Calculated properties

Crystal, Space group, Case, Theory, Remark, log10 of the vacancy-to-host-atom ratio at which half of the bromine is trapped at 100 °C, log10 of the vacancy-to-host-atom ratio at which half of the bromine is trapped at 400 °C, log10 of the vacancy-to-host-atom ratio at which half of the bromine is trapped at 800 °C
NiSi, Pnma, Br trapped at a vacancy of Si, DFT-r2SCAN, "not checked against measurements; the small cell strains the interstitial, raising its energy", -54.0, -30.0, -18.9
dinickel silicide, "Pnma, No. 62", Br bound to the Si vacancy, DFT-r2SCAN, "not checked against measurements; the whole cell distorts with the interstitial, so it may depend much on the cell's size; the small cell strains the interstitial, raising its energy", -69.5, -38.6, -24.2
tantalum heminitride, "P-31m, No. 162", Br bound to the Ta vacancy, r²SCAN+rVV10 on rescaled r²SCAN geometries, "not checked against measurements; the lowest interstitial has a host atom off its site, which may take a high barrier to reach; in the undisturbed crystal it would dissolve less, bind to vacancies more strongly and perhaps move faster; the small cell strains the interstitial, raising its energy", -80.7, -44.8, -28.2
rhodium monosilicide, "Pnma, No. 62", Br bound to the Si vacancy, PBEsol on rescaled r²SCAN geometries, "not checked against measurements; the lowest interstitial has a host atom off its site, which may take a high barrier to reach; the small cell strains the interstitial, raising its energy", -75.0, -41.4, -25.9
aluminium, "Fm-3m, No. 225", Br–vacancy complex, RPBE on rescaled r²SCAN geometries, "not checked against measurements; the small cell strains the interstitial, raising its energy", -40.7, -22.9, -14.7
zirconium(III) nitride, "Fm-3m, No. 225", Br bound to the N vacancy, PBEsol on rescaled r²SCAN geometries, "not checked against measurements; the small cell strains the interstitial, raising its energy", -82.3, -45.4, -28.3